Task: estimate the LDA result for a (100)-cut slab of YZnGa3 intermetallic (approx. thickness 8 Å, Sn instead of the outermost Ga).
Answer: theoretical band gap 0.00 eV

Q: What does LDA give for the (110) facet of Ti2FeIn intermetallic (space group P4/mmm) (film 8.2 angstroms in thickness)?
A: The theoretical band gap is 0.00 eV.

Task: estimate the PBEsol result for GaAl5N5As (space group Cm).
Answer: theoretical band gap 0.00 eV

Q: What does HISS give for the (100) surface of Ni3Sb (space group I4/mmm) (3.7 Å film)?
A: The theoretical band gap is 0.00 eV.

Q: What does LAK give for Be2Zr intermetallic (space group Cmmm)?
A: The theoretical band gap is 0.00 eV.

Task: estimate the LDA result for Ag2HfS2Se (space group C2/m).
Answer: theoretical band gap 1.06 eV

Q: What does r2SCAN give for the (110) facet of Y5AgIn4 intermetallic (space group P4/mmm) (film 10.0 angstroms in thickness)?
A: The theoretical band gap is 0.00 eV.

Q: What does SOGGA give for vanadium rhodium carbide (V2RhC) (space group P63/mmc)?
A: The theoretical band gap is 0.00 eV.

Q: What does HSE06 give for MoAs2 (space group P21)?
A: The theoretical band gap is 0.00 eV.
In the lab, MoAs2 (C2/m) shows a band gap of 0 eV (a metal, no gap).

Task: estimate the LDA result for the (100) facet of YCoSn intermetallic (space group Pnma) (film 10.8 angstroms in thickness).
Answer: theoretical band gap 0.00 eV

Q: What does r2SCAN+SOC give for HfNb5C4 (space group C2/m)?
A: The theoretical band gap is 0.00 eV.

Task: estimate the HSE06 result for a (001)-cut slab of Hf2Ta3 intermetallic (~9 Å thick ({433} of the parent cubic lattice), outermost Hf replaced by Ti).
Answer: theoretical band gap 0.00 eV

Q: What does HSE12s give for the (010) facet of MgY3Ir3Zn2 intermetallic (space group Amm2) (film 12.2 angstroms in thickness)?
A: The theoretical band gap is 0.00 eV.

Q: What does HSE12 give for the (100) facet of aluminum sulfide (Al2S3) (space group C2/m) (film 7.4 angstroms in thickness)?
A: The theoretical band gap is 3.01 eV.
In the lab, bulk Al2S3 (α, P61) shows a band gap of 4.1 eV (300 K).

Task: estimate the SCAN+rVV10 result for DyCd2 intermetallic (space group P6/mmm).
Answer: theoretical band gap 0.00 eV

Task: estimate the vdW-DF-C09 result for Hg6As3PCl4 (space group P1).
Answer: theoretical band gap 1.08 eV

Q: What does PBEsol give for the (100) facet of barium nickel germanide (BaNiGe) (space group Pnma) (film 11.7 angstroms in thickness)?
A: The theoretical band gap is 0.00 eV.

Q: What does PBEsol give for TaWCr2 intermetallic (space group Fm-3m)?
A: The theoretical band gap is 0.00 eV.

Q: What does r2SCAN give for the (111) facet of Pd3Ag intermetallic (space group Pm-3m) (film 9.0 angstroms in thickness)?
A: The theoretical band gap is 0.00 eV.

Task: estimate the HSE06 result for the (010) facet of zirconium titanium nitride (Zr3Ti2N5) (space group Immm) (film 4.4 angstroms in thickness).
Answer: theoretical band gap 0.00 eV

Q: What does TM give for TiPdAu2 intermetallic (space group Pmmn)?
A: The theoretical band gap is 0.00 eV.

Task: estimate the MGGAC result for the (110) surface of MgInSnBi (space group P4mm) (12.2 Å film).
Answer: theoretical band gap 0.00 eV

Task: estimate the DD-r2SCANH result for Sc2AsPO6 (space group R3m).
Answer: theoretical band gap 6.03 eV

Task: estimate the r2SCANh result for CsK4CuBi2 intermetallic (space group R-3m).
Answer: theoretical band gap 1.10 eV